Computed values

| Compound | Symmetry | Case | Theory | Remark | Substitution energy [eV] |
|---|---|---|---|---|---|
| monoclinic Sn₂Mo₂S₇Te | Cm | Nb_Mo defect, 1 out of 6 | HSE06 hybrid DFT | - | -1.29 |
| tetragonal AuCu₂SbS₄ | I-42m | Mg_Au defect, 1 out of 4 | HSE06 hybrid DFT | doubtful: it includes the strain energy of another functional's geometry | -2.41 |
| orthorhombic Sr₂AgGeSi₂ | Fmmm | Ga_Si defect, 1 out of 8 | GGA-PBEsol | - | 0.15 |
| rock-salt plutonium phosphide | - | S_P defect, 1 out of 16 | DFT-LDA | - | -1.72 |
| orthorhombic MnRhSi | Pnma | Ir_Rh defect, 1 out of 8 | MACE-MPA-0 (machine-learned potential) | - | 0.13 |
| monoclinic SnGeTe₂ | Pm | Al_Ge defect (site 2 of 2), 1 out of 8 | PET-OMat-S (machine-learned potential) | - | -0.04 |
| tetragonal TiAlN₂ | I-42d | Zn_Al defect, 1 out of 8 | optB88-vdW | doubtful: it includes the strain energy of another functional's geometry | 1.69 |
| K3YB2O6 | Pnnm | Cl substituting for O (site 2 of 2), 1 in 24 | GGA-PBEsol | - | 4.61 |